Calculated properties

compound	symmetry	system	functional	result
orthorhombic ordered PtGe0.5Si0.5 (010)	Pmc2_1	thickness t = 6.1 Å	PBE	average nearest-neighbor distance 2.383 angstrom; geometric slab thickness excluding atomic radii 4.543 angstrom; shortest interatomic distance 2.330 angstrom
orthorhombic ordered W0.5Mo0.5O3	Amm2	2D form, 3 monolayers	rev-vdW-DF2	average nearest-neighbor distance 1.811 angstrom; separation of the outermost nuclei along the surface normal 21.20 angstrom; mean interlayer d-spacing 7.401 angstrom
monoclinic In2GaAlN4 (010)	Cm	thickness t = 6.7 Å	PBE	average nearest-neighbor distance 1.937 angstrom; geometric slab thickness excluding atomic radii 5.521 angstrom; shortest interatomic distance 1.811 angstrom
tetragonal PbRuO4 (100)	P-42_1m	thickness t = 4.7 Å	PBEsol	average nearest-neighbor distance 1.876 angstrom; geometric slab thickness excluding atomic radii 4.539 angstrom; shortest interatomic distance 1.691 angstrom